{"formula": "BaGa2O(BO3)2", "sg": "R32", "case": "(01-12) surface, ending in O (out of OB) over B (out of OB) and O, from the bulk band edges", "xc": "r2SCAN meta-GGA", "CBM depth below vacuum [eV]": 3.41}